[DFT-LDA] 4H-SZn: hole mass (harmonic mean over directions) = 0.376 m_e; vs experiment: SZn (wurtzite, P63mc): hole mass 0.6 m_e
[GGA-PBEsol] γ-AlLiO2, +1% (001) biaxial strain: hole mass (harmonic mean over directions) = 2.574 m_e, energy relative to the unstrained cell = 0.806 meV/atom, mean in-plane stress, positive in tension = 1.522 GPa
[r²SCAN] La4O9Y2 [R3], +1% (0001) biaxial strain (remark: doubtful): hole mass (harmonic mean over directions) = 1.387 m_e
[GGA-PBE] Ge3Se4Sn, two-dimensional crystal, biaxial strain ε_∥ = +1.6%: hole mass (harmonic mean over directions) = 0.286 m_e, energy relative to the unstrained cell = 3.062 meV/atom, mean in-plane stress, positive in tension = 0.716 N/m
[GGA-PBEsol] GeO6Si2 [C2], +1.5% [001] uniaxial strain, lateral dimensions fixed (remark: doubtful): hole mass (harmonic mean over directions) = 3.707 m_e
[optB88-vdW] Ge7SSe7Sn [Pm], -0.75% axial strain in the [001] direction: hole mass (harmonic mean over directions) = 0.463 m_e
[GGA-PBEsol] GeO6SnZn2 [R3]: hole mass (harmonic mean over directions) = 2.612 m_e
[GGA-PBEsol] MgCdTe2 [R3m], -3% biaxial strain in the (0001) plane, other dimensions held: hole mass (harmonic mean over directions) = 0.259 m_e, energy relative to the unstrained cell = 18.94 meV/atom, mean in-plane stress, positive in tension = -3.075 GPa
[r²SCAN] SbB2N3 [C2/m] (remark: doubtful): hole mass (harmonic mean over directions) = 0.820 m_e
[GGA-PBE] K3NaCr2O8 [P-3m1] (remark: doubtful): hole mass (harmonic mean over directions) = 4.321 m_e
[rVV10] BrI2PbRb [P4/mmm], at a pressure of 3 GPa: hole mass (harmonic mean over directions) = 0.094 m_e
[LAK] O8SiTi3 [P2/m], -2.4% (001) biaxial strain: hole mass (harmonic mean over directions) = 3.044 m_e